First-principles data

Formula; Space group; Functional; Result
K(HF)(H₂PO₄); P2₁/c, monoclinic; DFT (r2SCAN); "hole mass (at 2° from c) 31 m_e; hole mass (along b) 47 m_e"
Sr₃InRhO₆; R3̄c, rhombohedral; DFT (r2SCAN); "mean Bader charge (Sr) 1.59 e; mean Bader charge (In) 1.79 e; mean Bader charge (Rh) 1.21 e; mean Bader charge (O) -1.30 e"
La₈ZnGa₂; C2/m, monoclinic; DFT (r2SCAN); "interband ε2 (0.5 eV) 87; interband ε2 (0.75 eV) 62; interband ε2 (1 eV) 50; interband ε2 (1.25 eV) 41; interband ε2 (1.5 eV) 36; interband ε2 (2 eV) 24"
CaAuGa₃; I4mm, tetragonal; DFT (r2SCAN); volume 20 Å³/atom
indium monosulfide (InS); P6₃/mmc, hexagonal; r²SCAN+rVV10; "gap slope with pressure -68.7 meV/GPa; calculated gap slope with log volume 1.80 eV; calculated least direct gap slope with log volume 1.80 eV; hydrostatic bulk modulus 26.2 GPa"
ScMgRhCu; F-43m; DFT (r2SCAN); "nearest neighbours (Mg–Rh) 2.74 Å; nearest neighbours (Sc–Cu) 2.74 Å; nearest neighbours (Sc–Rh) 2.74 Å"
half-Heusler LiCdAs; -; DFT (r2SCAN); "mean Bader basin volume (Li) 3.9 Å³; mean Bader basin volume (Cd) 23.6 Å³; mean Bader basin volume (As) 34.4 Å³"
Fr₂MnCl₅; I4mm, tetragonal; r²SCAN+U+rVV10; electron mass (in the ab plane) 2.6 m_e